crystal, symmetry, theory, mean distance from the Ca site to its 8 nearest neighbours [Å]
CaSe2, No. 15, HSE06 hybrid DFT, 3.069
Ca2N2F, C2/c, r2SCAN meta-GGA, 2.543